First-principles data

NaCu2SbCl6 (R-3) was studied in r²SCAN+rVV10, where its formation energy from the elements equals -1.07 eV per atom.
Within r²SCAN+rVV10, monoclinic KLiSe3Ti (C2/c) is found to have a formation energy from the elements of -1.40 eV per atom.
Within r²SCAN+U, triclinic MgMn2O8P2 (P-1) is found to have a formation energy from the elements of -2.57 eV per atom.
Within r²SCAN+U, MnAs3O9 (C2221) is found to have a formation energy from the elements of -1.37 eV per atom.
Within r²SCAN, tetragonal Al3TiZr12 (P4/mmm) is found to have a formation energy from the elements of -0.20 eV per atom.
Within r²SCAN, monoclinic HInLi2O8P2 (P21) is found to have a formation energy from the elements of -2.28 eV per atom.
Within r²SCAN+rVV10, monoclinic AuBaLiS2 (P2/c) is found to have a formation energy from the elements of -1.44 eV per atom.
Ba2BiMnO6 (Fm-3m) was studied in r²SCAN+U, where its formation energy from the elements equals -2.26 eV per atom.
Within r²SCAN, HoMoO4Cl (C2/m) is found to have a formation energy from the elements of -2.75 eV per atom.
orthorhombic AgCl4K2Li (Imma) was studied in r²SCAN+rVV10, where its formation energy from the elements equals -1.79 eV per atom.
tetragonal Al2MoZn (I4/mmm) was studied in r²SCAN, where its formation energy from the elements equals -0.30 eV per atom.
Within r²SCAN, NaSnBrF2 (P21/m) is found to have a formation energy from the elements of -2.18 eV per atom.